SnMg₄GeO₈ [F-43m]
functional: PBEsol
formation energy per atom: -2.39 eV/atom

ZnSr₂N₂ [C2/m]
functional: HSE06
calculated minimum direct energy gap: 1.198 eV

Ga₃InAs₂Sb₂ [R3m], biaxial ε∥ = +1.5%, (11-20) plane
functional: HSE06
atomic volume: 28.0 Å3/atom

BaO4Br2 [Ccce]
functional: PBEsol+D3(BJ)
remark: doubtful: it relaxed to a cell whose proportions differ from the given one's by over 8%; without LO-TO splitting
ω_max(Γ): 705 cm-1

BiBa₂K₂Sb [P-4m2], 1/1 superlattice
functional: PET-MAD-S 1.6 (machine-learned potential)
formation energy per atom: -0.96 eV/atom

Sc₂PN [R-3m]
functional: HSE06
formation energy per atom: -1.69 eV/atom

ordered Al₀.₃₇₅In₀.₆₂₅ [Amm2]
functional: vdW-DF-C09
remark: doubtful: the cell and its end members may not have kept one structure
ΔE_mix vs. P63/mmc Al and P63/mmc In: 136.5 meV atom⁻¹

Ge2SO3 [P21]
functional: r2SCAN
average electronic part of the relative permittivity: 3.364
directionally averaged long-wavelength refractive index: 1.834